Computed values

amorphous SiO$_{2}$ with 4.1×10¹⁴ OH/cm², reaction [C4H12NSi]* + Ru(C6H6)(chd) → [C4H12NSi]Ru(C6H6)* + chd (Ru(C6H6)(chd) = (benzene)(1,3-cyclohexadiene)ruthenium) at a full inhibitor layer of bis(dimethylamino)dimethylsilane (bound by SiMe2(NMe2)2 + H* → SiC4H12N* + C2H7N; 2.1 per nm²), less one molecule per cell,, supercell area 1.45 nm², p$_{gas}$ = 10 Pa
functional: transition-state theory on optB88-vdW//r2SCAN+rVV10
remark: not checked against measurements; a spectator ligand has slipped on or left its metal; an unconfirmed saddle; one patch of a glass that a learned potential made; the reference layer relaxed to a lower form; the slab has a lower form; with estimated vibrations
lg(k/s⁻¹) for the reaction starting from the adsorbed state, 250 °C: -12.5

amorphous Si$_{3}$N$_{4}$ with surface densities of 4.3 NH$_{2}$ and 4.3 NH per nm², reaction N-H* + Mo(cht)(CO)3 → N-Mo(CO)3(cht·H)* (Mo(cht)(CO)3 = tricarbonyl(cycloheptatriene)molybdenum), supercell area 1.16 nm², p$_{gas}$ = 10 Pa
functional: transition-state theory on HSE06-D3(BJ)//r2SCAN+rVV10
remark: r2SCAN+rVV10 missed its lab check on sticking probabilities; a higher saddle may lie on the way; a lower path may exist; its edge-sharing tetrahedra may be unusually reactive; one patch of a glass that a learned potential made; the slab has a lower form; with estimated vibrations
lg(k/s⁻¹) for the reaction starting from the adsorbed state, 250 °C: -3.8

amorphous HfO$_{2}$ with 6.7×10¹⁴ OH/cm², reaction O-H* + Hf(MeCp)2Me(OMe) → O-Hf(MeCp)2Me* + MeOH (Hf(MeCp)2Me(OMe) = methoxo(methyl)bis(methylcyclopentadienyl)hafnium) at a full inhibitor layer of trimethoxy(propyl)silane (bound by Si(nPr)(OMe)3 + H* → SiC5H13O2* + CH4O; 2.5 per nm²), supercell area 1.19 nm², p$_{gas}$ = 10 Pa
functional: transition-state theory on optB88-vdW//r2SCAN+rVV10
remark: not checked against measurements; a structure isn't fully relaxed; from a constrained structure, not a true saddle; one patch of a glass that a learned potential made; with estimated vibrations
lg(k/s⁻¹) for the reaction starting from the adsorbed state, 250 °C: -36.0

amorphous TiO$_{2}$ with 4.1×10¹⁴ OH/cm², reaction [C6H5N]H* + Ru(EtCp)2 → [C6H5N]Ru(EtCp)* + EtCpH (Ru(EtCp)2 = bis(ethylcyclopentadienyl)ruthenium) at a full inhibitor layer of aniline (bound by aniline + OH* → C6H6N* + H2O; 2.7 per nm²), less one molecule per cell,, supercell area 1.46 nm², p$_{gas}$ = 10 Pa
functional: transition-state theory on HSE06-D3(BJ)//r2SCAN+rVV10
remark: not checked against measurements; an unconfirmed saddle; one patch of a glass that a learned potential made; with estimated vibrations
lg(k/s⁻¹) for the reaction starting from the adsorbed state, 250 °C: -10.3